DFT results

GaN, pair made of Ga-site Zn and Ga-site Mg (Zn_Ga–Mg_Ga), charge -1, spin 1/2, about C1 symmetry, nucleus: Mg with 4 N at 2.01 to 2.10 Å, part of the defect, 2.1 Å from the atom with the most spin | PBEsol on HSE06 geometries | ²⁵Mg NQCC: 5.55 MHz | N↑ − N↓ in the atom's Voronoi cell: 0.010 electrons
MoO2Cl2 on the bare TiC(100) surface, 0.82 intact molecules per nm² | rev-vdW-DF2 | shortest bond from adsorbate Mo to surface C: 1.91 angstrom
a-InGaZnO4 cooled at a rate of 3 × 10¹² K/s, O atom (bonded to 2 In and 1 Ga; 3.58 Å from the defect) at an O vacancy (charge +2; the missing O was bonded to 2 In and 1 Ga; nearest metals In at 2.0 Å, Ga at 2.1 Å, Ga at 2.5 Å, In at 2.7 Å and Ga at 3.3 Å) | LAK on r2SCAN geometries (remark: such values missed their lab check; a learned potential made the glass) | C_Q(¹⁷O): 5.00 MHz
4H-SiC, pair made of Si-site vanadium and Si-site As, 4H polytype, charge 0, spin 1, on the hexagonal site of Si and the quasi-cubic site of Si, about Cs symmetry, nucleus: V with 4 C at 2.01 to 2.07 Å, part of the defect and with the most spin | DD-PBE0 on HSE06 geometries (remark: not checked against measurements) | CQ(⁵¹V): -0.56 MHz
α-cristobalite SiO2(101) with a single-silanol density of 4.9 nm⁻², band of the symmetric C-H stretch of CH3 bonded to C (3 modes per cell) at the reacting site after the step O-H* + Hf(OEt)4 → O-Hf(OEt)3* + EtOH, lateral cell size 1.6 nm² | DFT-PBEsol (remark: the product may have lower forms) | avg. bond length (stretching bonds): 1.103 angstrom
SiH3CH3 adsorbed on Si-terminated PtSi(011) (axes b < a < c) precovered with 17.7 Pt per nm², 1.58 nm² cell | optB88-vdW//rev-vdW-DF2 (remark: the same calculation in rev-vdW-DF2 missed its lab check on clean surfaces; an adsorbed state may be short-lived; it may split as it lands) | Ead (negative = bound): -0.47 eV | shift in adsorption energy vs. the clean surface (positive if weaker): -0.09 eV
free-standing (111) slab of monoclinic (P21/c) HfO2 with 6 cation layers, bare slab, 2 Al_Hf + 1 V_O per 49 Å² cell, Al in the topmost cation layer | PBEsol on r2SCAN+rVV10 geometries (remark: the same calculation in r2SCAN+rVV10 missed its lab check) | segregation energy E_seg relative to the slab centre (negative = favourable): -0.831 eV per Al
bare Pd(111), ordered monolayer of the amine C10H6F17N (R-NH2 → RNH2*, R = 1H,1H,2H,2H-perfluorodecyl), 2.54 molecules per nm², 1 per cell | optB88-vdW on rev-vdW-DF2 geometries (remark: not checked against measurements; r2SCAN+rVV10's magnetism here may be an artefact; noisy by about 0.05 eV) | work function Φ of the uncoated substrate: 5.58 eV